With r2SCAN+rVV10, we obtain for a surface Si atom (bonded to 3 N, and to N of the adsorbate; 0.3 Å above the adsorbate-free surface's top heavy atom) beside intact adsorbed HNMe2 on bare β-Si3N4(10-10) (coverage 0.76 per nm²) (remark: a bond of the surface opens) a shortest Si–N bond of 1.67 Å, a longest Si-N bond distance of 1.69 Å and a substrate–adsorbate bond distance d(Si–N) of 1.88 Å.